First-principles data

[hybrid DFT (HSE06)] Cd₂Cu₂KCsS₄ [Cmm2]: highest zone-centre vibration of the computed cell = 390.3 cm⁻¹